Calculated properties

Si(100)-2×1 slab with the dangling bond of every dimer atom saturated by one H, reaction Si-H* + PO(OMe)3 → Si-PO(OMe)2* + MeOH (ligand exchange on a hydrogen-ended surface), calculated in a cell of 1.18 square nanometers by r2SCAN+rVV10 => length of the new P-Si bond in the product 2.26 Å